According to optB88-vdW, HfZr2S2Se2Te2 (Cm) (under biaxial strain of +2.4% in the (001) plane) has a computed Eg of 0.00 eV.
According to r2SCAN, Au2AgIn (P4/mmm) has a ρλ figure of merit for basal-plane transport of 8.381 10⁻¹⁶ Ω m² and a bulk resistivity × MFP, c direction of 10.03 10⁻¹⁶ Ω m².